{"compound": "clean (001) surface of silicon with 2×1 periodicity", "system": "reaction SnH4(g) → SnH3* + H* (dissociative adsorption) at the two atoms of one dimer (bare Si and bare Si), lateral cell area of 2.36 nm²", "method": "r²SCAN+rVV10", "d(Sn–Si) at the TS (bond formed) [Å]": 3.31, "d(H–Si) at the TS (bond formed) [Å]": 1.63, "d(Sn–H) at the TS (bond cleaved) [Å]": 1.91, "lower bound on the TS imaginary frequency [cm-1]": 39}